Compound & Symmetry & System & Theory & Result \\
\hline
W$_4$V$_3$C$_2$N$_5$ & P3m1 & C-site Si (site 1 of 2), 16.7% Si & r2SCAN+SOC & density of states within about 0.4 eV of the Fermi level 0.298 states/eV per atom \\
Co$_3$Ru$_5$Ge$_2$Si$_6$ & P4mm & Si-site Ni (site 4 of 6), 8.33% Ni & DFT-r2SCAN & density of states within about 0.4 eV of the Fermi level 0.265 states/eV per atom; spin polarisation near the Fermi level -9.04 %; net spin moment of the cell 7.487 μB; largest spin moment on one atom 1.336 μB \\